First-principles data

TiMgSnTe$_4$, neutral Sn antisite on the Mg site in a sheet, 28-site supercell; r2SCAN meta-GGA; density of states within about 0.4 eV of the Fermi level: 0.453 states/eV per atom; spin polarisation near the Fermi level: 46.77 %; net spin moment of the cell: 2.778 μB; largest spin moment on one atom: 0.596 μB